With r2SCAN+rVV10, we obtain for C at the Cu(111)/bilayer graphene coincidence interface (0.66 nm² per solute atom, 12:13 coincidence of surface unit cells, 16.1° in-plane rotation, strain in graphene of -1.5% and -1.5%) (remark: not checked against measurements; an idealized interface, with no sites tried inside the graphene) a min E$_{seg}$ vs. interstitial solute in bulk Cu (E$_{seg}$ < 0: segregation favored) of -0.25 eV.

With transition-state theory on HSE06-D3(BJ)//r2SCAN+rVV10 with a CCSD(T) cluster correction, we obtain for the etch step (*O)Si(OH)3 + HF(g) → *OH + SiF(OH)3(g) (HF breaking the last Si-O back bond; once the site has reacted with 2 H2O) on SiO$_{2}$(101) surface in the α-cristobalite phase with a silanol number of 4.9 OH/nm² (single silanols) (periodic slab with a lateral area of 1.63 nm²) (remark: r2SCAN+rVV10 missed its lab check on barriers) a log₁₀[r(1 Torr, 250 °C)/s⁻¹] for reaction from the gas phase (r per free site) of -8.0, a log₁₀[r(1 Torr, 600 °C)/s⁻¹] for reaction from the gas phase (r per free site) of -4.1, a log₁₀ of the surface reaction rate constant k (s⁻¹) from the adsorbed state at 25 °C of -15.7, a log₁₀ of the surface reaction rate constant k (s⁻¹) from the adsorbed state at 250 °C of -3.8 and a log₁₀ of the surface reaction rate constant k (s⁻¹) from the adsorbed state at 600 °C of 2.6.

Calculations on SiCl$_{2}$F$_{2}$ adsorbate on IrSi(011) with Si termination, indexed with axes b < a < c with detailed balance with unit sticking on optB88-vdW//rev-vdW-DF2 (remark: the same calculation in rev-vdW-DF2 missed its lab check on binding energies) yield a base-10 logarithm of the desorption rate constant in s⁻¹ at 200 °C of 11.6, a base-10 logarithm of the desorption rate constant in s⁻¹ at 300 °C of 12.3 and a base-10 logarithm of the desorption rate constant in s⁻¹ at 400 °C of 12.7.

With r2SCAN, we obtain for the 36 In atoms in amorphous oxide with a metal composition of In:Ga:Zn = 3:1:2 (quenched structure 5, no defects) (remark: such values missed their lab check, which had only other elements; a learned potential made the glass) a mean absolute ¹¹⁵In NQCC (C_Q) over all In nuclei of 196 MHz, a mean absolute ¹¹⁵In quadrupolar coupling constant C_Q over the 4 sites coordinated by 4 O atoms of 241 MHz, a mean absolute ¹¹⁵In quadrupolar coupling constant C_Q over the 20 sites coordinated by 5 O atoms of 194 MHz and a mean absolute ¹¹⁵In quadrupolar coupling constant C_Q over the 12 sites coordinated by 6 O atoms of 186 MHz.

With rev-vdW-DF2//r2SCAN+rVV10, we obtain for the removal of one surface atom as H2O(g) on w-ZnO(10-10) (wurtzite) following HF adsorption on the clean surface to θ = 8.9 nm⁻² (lateral cell area of 1.34 nm²) (remark: not checked against measurements; a rebuilt layer, which a real surface needn't reach; an upper bound) an E$_{removal}$ (easiest site found, any ligands from the surface) of 0.83 eV.

With harmonic transition-state theory on r2SCAN+rVV10//rev-vdW-DF2, we obtain for the reaction Ru(CH2CHCHCH2)(PhEt)* → Ru(cyclo[C(CH2CH2)CHCHCHCHCH])(CH2CHCHCH2)* + H* on Ru(10-15) (PhEt: ethylbenzene) (remark: the same calculation in rev-vdW-DF2 missed its lab check on barriers; DFT didn't follow the whole path; further bonds break past the saddle) a log10 of the forward rate coefficient in s⁻¹ at 200 °C of 6.3, a log10 of the forward rate coefficient in s⁻¹ at 300 °C of 7.2, a log10 of the forward rate coefficient in s⁻¹ at 400 °C of 7.8 and a log10 of the reactive sticking coefficient at 300 °C of 0.0.

Calculations on an O atom (bonded to 1 In and 4 Zn at 1.91 to 2.31 Å) in amorphous ternary oxide containing indium and zinc in a mole ratio of 1 to 5 (quenched structure 2, no defects) with HSE06 on r2SCAN geometries (remark: such values missed their lab check; a learned potential made the glass) yield a nuclear quadrupole coupling constant C_Q of ¹⁷O of 2.62 MHz.

Calculations on the gas-phase reaction Zn(N(CH3)2)(C2H5) → Zn(N(CH3)2) + C2H5 with r2SCAN+rVV10//PBE0-D3(BJ) (remark: not checked against measurements) yield a reaction enthalpy at 298 K of 264.4 kJ mol⁻¹.